First-principles data

* adsorbate-free monoclinic HfO2(-111), one impact of a neutral 25 eV Kr atom, incident along the normal, on a line that passes 0.80 Å from O 1.2 Å below the top and 1.59 Å from Hf 1.2 Å below the top, slab at 0 K, at the moment of the greatest force on the projectile: DFT-r2SCAN (remark: not checked against measurements; one trajectory, not a mean) relative potential energy (reference: substrate at rest, projectile far from the surface) 12.32 eV
* bare amorphous InGaZnO4, one impact of a neutral 25 eV Cl atom, incident along the normal, on a line that passes 0.86 Å from O 2.0 Å below the top and 1.02 Å from Zn 2.0 Å below the top, slab at 0 K, at the moment of the greatest force on the projectile: DFT-r2SCAN (remark: not checked against measurements; one trajectory, not a mean; a learned potential made the glass) relative potential energy (reference: substrate at rest, projectile far from the surface) 12.25 eV